Calculated properties

When hexagonal La2 Pd1 Sb2 (No. 186) is calculated with r2SCAN+rVV10, the calculated band gap in the presence of spin-orbit coupling is 0.00 eV.
We ran r2SCAN+U on cubic O6 Sr2 Ta1 W1 (No. 225) and found that its maximum local spin magnetic moment μ$_{spin}$ within a sphere is 1.32 μ_B.
When SrCrF6 (C2/m) is calculated with r2SCAN+U, the effective mass of electrons at an angle of 5° to the crystallographic c axis is 6.8 m0, the b-axis electron effective mass is 26 m0 and the m$_e$* at 5° from the (100) plane normal is 36 m0.
We ran DFT-r2SCAN on orthorhombic Ag1 Na1 S4 Y2 (No. 74) and found that its b-axis electron effective mass is 0.61 m0, its m$_e$* along a is 0.64 m0 and its electron effective mass along [001] is 0.75 m0.
When tetragonal Mg1 Pd4 Sn3 Sr2 (No. 115) is calculated with DFT-r2SCAN, the interband contribution to ε$_2$ at 0.5 eV is 67, the interband contribution to ε$_2$ at 0.75 eV is 44, the interband contribution to ε$_2$ at 1 eV is 27, the interband contribution to ε$_2$ at 1.25 eV is 21, the interband contribution to ε$_2$ at 1.5 eV is 15 and the interband contribution to ε$_2$ at 2 eV is 8.0.
When hexagonal H3 Mn1 Rb1 (No. 194) is calculated with DFT-r2SCAN, the principal EFG component V$_{zz}$ at the Rb site is 2.71 ×10²¹ V/m², the η of the EFG at Rb is 0.01, the magnitude of C$_Q$(Rb) is 8.76 MHz, the max. NQR freq. (Rb) is 4.38 MHz, the principal EFG component V$_{zz}$ at the Mn site is -3.63 ×10²¹ V/m² and the η of the EFG at Mn is 0.01.
We ran DFT-r2SCAN on rhombohedral Ac1 K4 O8 Pm3 (No. 166) and found that its hole effective mass in the ab plane is 1.2 m0 and its hole effective mass along the c axis is 4.8 m0.
We ran DFT-r2SCAN on tetragonal Ca1 Co1 Sc1 Y2 (No. 123) and found that its E$_f$ is 0.03 eV/atom.
When CdSbI (P21/m) is calculated with r2SCAN+rVV10, the volume is 37.8 Å³ per atom.
We ran DFT-r2SCAN on Li6CuB4O10 (P-1) and found that its minimum B–O interatomic distance is 1.34 Å, its minimum Li–O interatomic distance is 1.87 Å and its minimum Cu–O interatomic distance is 1.90 Å.
When tetragonal As3 Ca1 Rh4 Sr2 (No. 115) is calculated with DFT-r2SCAN, the interband contribution to ε$_2$ at 3 eV is 11 and the interband contribution to ε$_2$ at 5 eV is 5.3.
When La3Mg2Zn (P4/mmm) is calculated with DFT-r2SCAN, the magnitude of C$_Q$(Zn) is 0.437 MHz and the max. NQR freq. (Zn) is 0.131 MHz.